DFT results

According to r2SCAN+rVV10, SnO2(110) (rutile type) covered by In(101) (remark: this method failed its lab check) has a work of separation of 1.20 J/m², a work of adhesion (at most twice the metal's surface energy) of 1.03 J/m² and a contact angle of 0 degrees.
At the r²SCAN level, a-HfSiO4 with a crystalline Nb3ZrN4 metal gate, interfacial oxygen 2 nm⁻² (remark: a learned potential made the glass; this method failed its lab check) shows an effective work function of 4.772 eV.
At the r2SCAN with HSE06 band edges level, YGa on AlSb(001) (remark: this method failed its lab check) shows an electron barrier of 0.65 eV and a hole barrier of 0.92 eV.
According to r²SCAN, Ir on 6H-SiC(0001) has an interface energy of -0.06 J/m².
At the r2SCAN+rVV10 level, YRh2(111) on top of SrMg2N2(0001) shows a shortest distance across of 2.12 Å and an interface dipole of 0.95 eV.
According to r2SCAN with HSE06 band edges, the MoSi2/AlGaN2(0001) interface (remark: this method failed its lab check) has an electron barrier of 1.96 eV and a hole barrier of 2.22 eV.
At the r2SCAN+rVV10 with HSE06 band edges level, NiMnSb(110) deposited on ScAl3N4(010) [wurtzite (11-20)] (remark: this method failed a lab check: a barrier's change between two metals on one substrate) shows an electron barrier of 2.52 eV and a hole barrier of 2.52 eV.
According to r2SCAN+rVV10 with HSE06 band edges, an In2Si2O7(110)/AlP(110) stack has a valence offset (film less substrate) of -3.04 eV and a conduction offset (film less substrate) of -0.53 eV.
According to r²SCAN, the TiSi/Si(110) interface, with interfacial Te has an interface energy of 1.29 J/m².
At the a dielectric-dependent hybrid + SOC level, the Ca0.5Ba0.5SnO3–BiLu0.5Ga0.5O3 heterointerface grown on PbZrO3(001) (remark: this method failed a lab check: barrier for electrons) shows an electron barrier from the first layer into the second of 1.288 eV.
At the r²SCAN level, largely disordered TlZn on amorphous ZrO2 with 2 O/nm² between them (remark: a learned potential made the glass) shows a work function of the parted electrode of 4.679 eV and a unrelaxed work of separation of 1.961 J/m².
According to r²SCAN, a-ZrO2 with a largely disordered RuSc metal gate, interfacial oxygen 4.5 nm⁻² (remark: a learned potential made the glass) has a work function of the parted electrode of 3.589 eV.
According to r2SCAN with hybrid band edges, amorphous SiO2 on GaSb (remark: a learned potential made the glass; this method failed its lab check) has an electron barrier of 3.884 eV and a hole barrier of 5.429 eV.
At the r2SCAN with HSE06 band edges level, the CoSi/H-terminated diamond(111) interface (remark: this method failed its lab check) shows an electron barrier of 4.82 eV and a hole barrier of 0.48 eV.
At the r2SCAN with HSE06 band edges level, the PtGa2/ZnO(0001) interface (remark: this method failed its lab check) shows an electron barrier of 0.00 eV and a hole barrier of 2.49 eV.
At the r2SCAN+rVV10 level, TiAlN2(001) [rock salt (100)] on top of Ag2SiS3(001) (remark: this method failed a lab check: work of separation) shows a work of separation of 0.94 J/m².